According to r2SCAN, In6Zr5Y (Immm, orthorhombic) has a magnetic moment of 0.1 μB per atom.
At the r2SCAN level, Zn12Rh5La2 (R-3m, rhombohedral) shows a formation energy of -0.4 eV per atom.
At the r2SCAN level, In3La2Ge2 (C2/m, monoclinic) shows a plasma frequency of 4.00 eV, a rms Fermi velocity of 6.50 ×10⁵ m/s, a resistivity times mean free path of 21.2 ×10⁻¹⁶ Ω m², a lowest plasma frequency of 3.56 eV, a highest plasma frequency of 4.40 eV and a resistivity times mean free path along best axis of 17.5 ×10⁻¹⁶ Ω m².
At the r2SCAN level, FeZrAs (Pnma, orthorhombic) shows a plasma frequency of 2.02 eV, a rms Fermi velocity of 2.79 ×10⁵ m/s, a resistivity times mean free path of 35.4 ×10⁻¹⁶ Ω m², a lowest plasma frequency of 1.93 eV, a highest plasma frequency of 2.14 eV and a resistivity times mean free path along best axis of 31.6 ×10⁻¹⁶ Ω m².
According to r2SCAN shifted to the HSE06 gap, Bi2Te2O7 (C2/m) has a refractive index at 589 nm (at 17° from c) of 2.11, a refractive index at 589 nm (along b) of 2.21 and a refractive index at 589 nm (at 25° from a) of 2.39.
According to HSE06, K2LiCrH6 (P-3m1) has a calculated band gap of 4.8 eV.
At the r2SCAN level, TcSr3LiO6 (R-3c, rhombohedral) shows a largest spin moment within a sphere of 1.07 μB and a best other order less best altermagnet of -12 meV per magnetic atom.
At the r2SCAN+rVV10 level, SnAg2AsTe4 (P2/m, monoclinic) shows an absorption of a small sphere in water (400 to 700 nm) of 8.8 μm²/μm³ and an absorption of a small sphere in water (700 to 1350 nm) of 2.8 μm²/μm³.
At the r2SCAN+rVV10 level, C26H8F2N4S4 (P-1, triclinic) shows an elastic constant (C24) of -1.4 GPa, an elastic constant (C25) of 1.4 GPa, an elastic constant (C26) of 0.4 GPa, an elastic constant (C34) of -11.3 GPa, an elastic constant (C35) of 2.9 GPa and an elastic constant (C36) of -3.8 GPa.
At the r2SCAN level, Zn3PdMg8 (P2, monoclinic) shows a mean Bader basin volume (Mg) of 9.4 Å³, a mean Bader basin volume (Pd) of 43.7 Å³ and a mean Bader basin volume (Zn) of 36.9 Å³.
At the r2SCAN+rVV10 level, strontium phosphide (Ia-3, cubic) shows a mean Bader basin volume (Sr) of 23.6 Å³ and a mean Bader basin volume (P) of 53.8 Å³.
According to r2SCAN shifted to the HSE06 gap, Y5O10Te2Cl3 (C2/m, monoclinic) has an onset of direct absorption at 1 per μm of 4.96 eV, a calculated onset above band gap of 0.02 eV, an onset of direct absorption at 10 per μm of 5.47 eV, a direct absorption at 589 nm of 0.00 per μm and an efficiency of an ideal solar cell 0.5 μm thick by direct absorption of 0.0 %.
According to r2SCAN, Rh2Hf2Y (I4/mmm, tetragonal) has a volume of 21 Å³ per atom.
At the r2SCAN level, Ga4Pt3Ca (P4/mmm, tetragonal) shows a field gradient Vzz (Ca) of 3.10 ×10²¹ V/m², a field gradient's asymmetry (Ca) of 0.00, a quadrupole coupling size (Ca) of 3.06 MHz, a highest NQR line (Ca) of 0.655 MHz, a field gradient Vzz (Ga) of 1.13 ×10²¹ V/m² and a field gradient's asymmetry (Ga) of 0.12.
At the r2SCAN level, LaY2Ni9 (R-3m) shows a bulk modulus of 137 GPa.
According to r2SCAN+rVV10, SnZrSe4 (Imm2, orthorhombic) has a gap slope with pressure of -241 meV/GPa, a calculated gap slope with log volume of 6.08 eV, a calculated least direct gap slope with log volume of 4.23 eV and a hydrostatic bulk modulus of 25.2 GPa.